Simulation summary

| Crystal | Symmetry | Case | Functional | Remark | Result |
|---|---|---|---|---|---|
| (H3O)Al(H5O2)F5·2H2O(010) surface | No. 7 | half a layer of H4F2 termination above 2 H, from the bulk band edges | r2SCAN+rVV10 | - | ionization potential (IP) 8.66 eV |
| HfSiO4 | I41/amd | vacancy of Hf next to a vacancy of O | DFT-HSE06 | - | E_bind (isolated defects minus complex) for (V(Hf)-V(O))^× formed from V(Hf)′′ + V(O)^•• 2.94 eV |
| BeSiAsP | Cc | Nb on Si's site | DFT-HSE06 | - | (+/0) CTL above the VBM 0.33 eV; (+/0) CTL below the CBM 1.38 eV; (0/-) CTL above the VBM 1.24 eV; (0/-) CTL below the CBM 0.47 eV |
| Al7BN8 | Cm | (021) surface, ending in Al3BN4 over Al4N3, from the bulk band edges | DFT-HSE06 | - | ionization potential (IP) 7.37 eV |
| La2Pd2Bi(110) surface | No. 127 | La termination above 2 Bi | r2SCAN+rVV10 | - | electron work function 3.02 eV |
| ordered Mg0.125Cd0.875O | No. 156 | magnesium self-interstitial, in the growth that favours it most | r2SCAN with HSE06 band edges | further charges may be stable | formation energy in the +2 charge state with the Fermi level at the valence band maximum -2.35 eV; formation energy in the +1 charge state with the Fermi level at the valence band maximum -0.96 eV; formation energy in the 0 charge state with the Fermi level at the valence band maximum 0.47 eV |
| Cu2ZnGeTe3.75S0.25 | No. 82 | chemically disordered alloy | DFT-HSE06 | - | bandgap to the lowest conduction state at the zone-edge wave vector (0, 0, 1) 0.97 eV |
| V5W3 | No. 65 | - | DFT-r2SCAN | - | density of states at the Fermi level with spin-orbit coupling 1.11 per eV per atom; atomization energy per atom with SOC 5.79 eV per atom |